DFT results

baddeleyite (ZrO<sub>2</sub>), silicon-gallium pair (Si<sub>Zr</sub>–Ga<sub>Zr</sub>), charge 0, spin 1/2, about C1 symmetry, nucleus: O with 1 Si at 1.66 Å and 2 Zr at 2.22 to 2.80 Å, 2.13 Å from the atom with the most spin | PBEsol on HSE06 geometries (remark: a lower, rearranged state exists) | ¹⁷O A<sub>iso</sub> -51.4 MHz | ¹⁷O anisotropic hfi parameter (A∥ − a)/2 -59.3 MHz | ¹⁷O quadrupolar coupling constant C<sub>Q</sub> 5.42 MHz | Voronoi spin population of the atom 0.371 electrons